Calculated properties

| Formula | Space group | System | Functional | Remark | Electron band mass [mₑ] | expt. |
|---|---|---|---|---|---|---|
| C12H12S4 | P21/c | at 2 GPa | SCAN | doubtful | 8.83 | - |
| InScBrI3 | P1 | - | rVV10 | doubtful: it relaxed to a cell whose proportions differ from the given one's by over 8% | 3.19 | - |
| Pb4ZnSe4Te | Cm | on the lattice of Pb4SnSe4Te | GGA-PBEsol | - | 0.26 | - |
| Ga2Al4P3As3 | P3m1 | - | GAM | doubtful | 0.33 | - |
| ordered Hf0.25Zr0.25Ti0.5O2 | Cm | -0.8% biaxial strain in the (001) plane | GLLB-SC | - | 1.22 | - |
| rock salt BaO | Fm-3m | +1.5% shear strain between [001] and [110] | r²SCAN | doubtful | 0.50 | unstrained BaO (phase not stated): electron mass = 0.86 m_e (500 to 700 K, polaron, Hall mobility) |
| WSSe | Pm | +0.75% uniaxial strain along [001] | GFN1-xTB (tight binding) | doubtful: it relaxed to a cell whose proportions differ from the given one's by over 8% | 0.75 | - |
| ordered Ga0.75Al0.25P0.5Sb0.25As0.25 | P1 | at 4 GPa | r²SCAN | - | 0.19 | - |
| C17H15NO4 | P1 | - | LDA | - | 4.56 | - |
| C7H3F2N | P21/m | at 6 GPa | HSE06+D3 | - | 3.44 | - |
| Ba2FeCuO4 | C2/m | at 4.5 GPa | GGA-PBEsol | doubtful | 5.44 | - |
| H4SnNCl3 | R3 | on the lattice of H4SnNBr3 | LAK | - | 1.35 | - |
| WSe2 | P-6m2 | - | r2SCAN+D3(BJ) | - | 0.58 | - |
| tetragonal SrSnO3 | - | at 3 GPa | HSE | - | 0.30 | - |
| InGa4P2As3 | Imm2 | -1% uniaxial strain along [010] | GGA-PBEsol | - | 0.05 | - |
| C7H4I2Se | P21/m | on the lattice of C7H4Br2Se | r2SCAN+D3(BJ) | doubtful | 1.53 | - |